First-principles data

ωB97M-V/C-PCM//B3LYP-D4 predicts that the aqueous cleavage of the Ge-N bond of GeF3-NHGe(OH)3 (a cluster model of the oxidised surface of a nitride of Ge) by H2O2 (keeping its O-O bond) (3 further explicit waters, etchant at 1 mol/L, associative path) (remark: this method missed its lab check; no saddle was found, so a constrained structure stands in for it) has a ΔG‡ of the Ge-N bond-breaking transition state TS6 with respect to the separated reactants at 25 °C of 6.1 kJ mol⁻¹.